Simulation summary

Calculations on Hf8Mg15AgO32 (space group Cm) with HSE06 yield a calculated band gap of 2.1 eV.
With HSE06, we obtain for Ga2Sr3N4 (space group Pnna) a calculated band gap of 2.8 eV.
Calculations on Sn2Hf3 (space group P4/mbm) with r2SCAN yield a calculated band gap of 0.0 eV.
With HSE06, we obtain for Mn2CaF6 (space group P4_2/mnm) a calculated band gap of 5.2 eV.
Calculations on AlNa3K6Sb4 (space group P6_3/mmc) with HSE06 yield a calculated band gap of 1.4 eV.
Calculations on hollandite Ru6BaO12 (space group P4/n) with r2SCAN yield a calculated band gap of 0.0 eV.
With G0W0 with spin-orbit coupling, we obtain for AlZn2AgSe4 (space group I-4) a calculated band gap of 2.3 eV.
With HSE06, we obtain for ErAgSe2 (space group P212121) (remark: 4f levels left out) a calculated band gap of 2.0 eV.